Simulation summary

compound & method & shortest adsorbate-to-substrate C–Pt bond distance [angstrom] & d$_{max}$(C-C) within the adsorbate [angstrom] \\
\hline
C$_{6}$H$_{6}$ adsorbed on the Pt(111) surface & rev-vdW-DF2 & 2.16 & 1.47 \\